DFT results

GaN, complex of a missing N atom and Fe substituting for Ga, charge 0, spin 2, about Cs symmetry, nucleus: Ga with 4 N at 1.92 to 1.96 Å, 3.16 Å from the atom with the most spin, mean of 4 alike
functional: PBEsol on HSE06 geometries
remark: the isotropic part lacks core polarization
isotropic ⁶⁹Ga hyperfine coupling a: 12.3 MHz
axial ⁶⁹Ga hyperfine coupling b (A∥ = a + 2b): 1.17 MHz